[TASK] near-interface O vacancy in a-Al2O3/β-Ga2O3(-201), layer: amorphous Al2O3, distance from interface 2: 2.6 Å, bonded atoms: 3 Al (remark: one site in one model; a metastable level in HSE06; the same calculation in HSE06 missed its lab check): ε(+1/0) above the β-Ga2O3 valence band maximum = 3.00 eV